Relaxed structures from a DFT study of these cases:
- bulk polar (Pca21) HfO2; stress-free
- bulk rutile RuO2; stress-free
- a shorted capacitor of polar (Pca21) HfO2 (001) between O-ended RuO2(100) electrodes; 8 cation planes thick, rutile RuO2 strained to fit the film, abrupt single-domain model

They can include metastable forms, forms that only their symmetry keeps from distorting, and reference structures, such as a clean host or a free molecule. Many lattices were held, and may come from another functional. Learned potentials proposed many of the starting structures, and made any amorphous part.

A periodic stack of film and electrode (48 Hf, 156 O and 30 Ru atoms), relaxed in r2SCAN+rVV10 with its third lattice vector free:
234
Lattice="5.2214 0 0 0 15.0354 0 -1.64 -6.3884 32.2055" pbc="T T T"
O 0.893 6.661 0.506
O 0.847 11.651 0.65
O 0.808 1.607 0.717
O 3.602 6.015 0.67
O 3.512 11.169 0.747
O 3.423 1.075 0.902
O 4.128 3.605 1.012
O 4.062 13.729 1.003
O 1.484 9.051 1.058
O 1.436 14.077 1.142
O 1.507 3.952 1.213
O 4.131 8.668 1.155
Hf 0.168 12.695 2.295
Hf 2.799 -0.071 2.433
Hf 0.205 2.587 2.434
Hf 2.915 4.964 2.361
Hf 0.266 7.655 2.366
Hf 2.849 10.068 2.363
O 4.652 5.97 3.132
O 2.026 6.655 3.056
O 1.907 1.591 3.218
O 4.571 11.014 3.185
O 1.914 11.648 3.166
O 4.536 0.973 3.261
O 3.879 3.611 3.625
O 3.889 8.635 3.639
O 1.27 8.982 3.64
O 3.851 13.612 3.645
O 1.275 3.972 3.687
O 1.217 13.974 3.677
Hf -0.116 -0.063 4.938
Hf 2.501 2.612 4.917
Hf -0.081 4.959 4.913
Hf 2.529 7.649 4.881
Hf -0.106 9.982 4.893
Hf 2.477 12.633 4.906
O 3.377 5.956 5.621
O 0.79 6.64 5.638
O 3.372 0.943 5.709
O 0.774 1.607 5.702
O 3.379 10.965 5.675
O 0.774 11.622 5.707
O 1.457 -1.047 6.204
O 4.08 3.599 6.163
O 1.465 3.975 6.195
O 4.081 8.607 6.181
O 1.479 8.984 6.183
O 4.063 13.605 6.201
Hf 2.833 -0.069 7.444
Hf 0.223 2.614 7.433
Hf 2.844 4.97 7.41
Hf 0.252 7.645 7.417
Hf 2.849 9.969 7.432
Hf 0.228 12.634 7.446
O 4.603 5.954 8.13
O 4.565 0.943 8.213
O 1.959 1.607 8.2
O 1.976 6.643 8.189
O 4.571 10.966 8.218
O 1.971 11.633 8.207
O 3.88 -1.421 8.737
O 1.27 -1.047 8.724
O 3.879 3.608 8.674
O 1.28 3.975 8.698
O 3.896 8.608 8.727
O 1.277 8.997 8.731
Hf 2.518 2.616 9.933
Hf -0.086 4.982 9.913
Hf -0.112 -0.076 9.957
Hf 2.498 7.669 9.967
Hf -0.113 9.964 9.985
Hf 2.505 12.621 9.971
O 3.38 5.965 10.63
O 0.769 1.6 10.694
O 0.786 6.636 10.743
O 0.76 11.65 10.712
O 3.401 0.964 10.761
O 3.386 10.967 10.768
O 1.461 -1.044 11.236
O 4.086 3.624 11.154
O 1.455 3.962 11.203
O 4.07 -1.406 11.274
O 4.073 8.605 11.282
O 1.469 9.018 11.284
Hf 0.186 2.596 12.416
Hf 2.811 5.01 12.375
Hf 0.232 -2.418 12.495
Hf 2.815 -0.084 12.483
Hf 0.283 7.685 12.528
Hf 2.888 9.965 12.568
O 1.918 1.604 13.176
O -0.667 5.988 13.178
O 1.994 6.644 13.25
O 1.979 11.664 13.25
O -0.592 10.943 13.284
O 4.474 1.021 13.384
O 3.839 3.633 13.605
O 1.245 3.949 13.715
O 3.868 -1.424 13.812
O 1.241 -1.017 13.762
O 3.958 8.568 13.842
O 1.343 9.026 13.843
Hf 2.506 2.635 14.884
Hf -0.155 4.967 14.868
Hf 2.452 -2.404 15.056
Hf -0.233 -0.12 15.068
Hf 2.51 7.66 15.11
Hf -0.123 9.906 15.151
O 0.906 6.459 15.668
O 3.421 10.984 15.677
O 1.112 1.364 15.792
O 3.921 3.731 16.047
O 3.692 1.261 16.105
O 3.585 6.143 16.052
O 0.963 11.41 16.073
O 1.155 -1.157 16.203
O 1.319 3.855 16.223
O 3.798 -1.305 16.383
O 3.916 8.673 16.41
O 1.311 8.806 16.379
Hf 2.33 0.171 17.331
Hf -0.031 2.599 17.304
Hf -0.03 7.257 17.394
Hf 2.573 10.113 17.524
Hf 2.645 4.801 17.567
Hf 0.255 -2.38 17.706
O 0.56 0.944 18.227
O 3.972 11.305 18.245
O 1.66 6.361 18.295
O 1.942 -1.45 18.51
O 3.732 3.392 18.493
O 4.234 5.919 18.653
O 0.024 8.64 18.736
O 1.108 3.584 18.781
O 1.214 11.088 18.788
O 2.707 8.725 19.024
O 2.948 0.985 19.072
O -0.668 -1.43 19.231
Ru 2.865 6.897 19.933
Ru 1.29 1.798 19.975
Ru -0.508 4.332 19.971
Ru 1.13 9.367 20.036
Ru -0.55 -3.243 20.115
Ru 2.949 -0.749 20.092
O -0.301 2.583 20.81
O 3.083 5.1 20.758
O 3.08 -2.51 20.912
O 1.355 0.06 20.864
O 1.348 7.638 20.883
O -0.455 10.059 20.922
O 2.257 2.596 21.395
O 0.495 5.116 21.381
O 3.934 7.551 21.395
O 0.458 -2.483 21.524
O 3.954 0.056 21.478
O 2.172 10.059 21.477
Ru 0.331 -0.691 22.328
Ru 3.848 1.858 22.273
Ru 2.103 4.364 22.269
Ru 0.321 6.839 22.313
Ru 2.045 -3.233 22.375
Ru 3.763 9.293 22.358
O 3.72 3.628 23.139
O 3.643 -3.984 23.241
O 1.93 -1.445 23.188
O 0.199 1.096 23.165
O 1.963 6.129 23.163
O 0.167 8.591 23.224
O 2.802 1.1 23.735
O -0.68 -1.474 23.774
O 1.104 3.602 23.759
O -0.65 6.101 23.798
O 2.772 8.608 23.841
O 1.026 -3.938 23.861
Ru 2.948 -0.683 24.61
Ru 1.198 1.821 24.633
Ru -0.495 4.323 24.648
Ru -0.591 -3.205 24.706
Ru 2.966 6.852 24.673
Ru 1.168 9.33 24.716
O 1.346 0.042 25.418
O -0.433 2.531 25.532
O 3.138 5.089 25.475
O -0.436 -4.964 25.594
O 3.023 -2.435 25.586
O 1.35 7.566 25.562
O -1.083 0.111 25.852
O 2.202 2.623 26.07
O 0.535 5.08 26.103
O 2.175 -5.006 26.202
O 0.405 -2.445 26.159
O -1.25 7.549 26.195
Ru 2.178 4.388 26.924
Ru 0.27 -0.663 26.975
Ru 3.713 1.767 27.044
Ru 1.975 -3.245 27.066
Ru 0.389 6.819 27.052
Ru 3.801 9.306 27.091
O 2.575 0.265 27.347
O 3.765 3.569 27.786
O 0.145 1.144 27.876
O 2.023 6.126 27.933
O 3.582 -3.944 27.959
O 0.2 8.555 27.998
O 1.602 -1.612 28.065
O -0.882 -1.344 28.403
O 1.203 3.682 28.354
O 0.903 -3.954 28.517
O -0.628 5.975 28.46
O 2.838 8.551 28.595
O 2.93 1.535 29.012
Ru 2.685 -0.411 29.105
Ru -0.379 4.187 29.343
Ru 1.223 -5.669 29.406
Ru -0.669 -3.048 29.35
Ru 1.034 2.072 29.403
Ru 3.103 6.76 29.427
O 3.297 4.915 30.247
O 2.969 -1.928 30.305
O 1.195 0.33 30.288
O -0.312 -4.844 30.439
O -0.598 2.587 30.487
O 0.713 5.039 30.575
O 1.704 7.733 30.62
O 2.29 -4.736 30.772
O -0.936 7.376 30.869
O 0.117 -2.251 30.967
O 1.911 2.699 31.036
Hf 3.318 -6.185 31.916
Hf 0.815 -3.902 32.032
Hf 3.419 3.693 32.036
Hf 0.774 6.395 32.016
Hf -1.519 -1.492 32.165
Hf 1.03 1.261 32.192
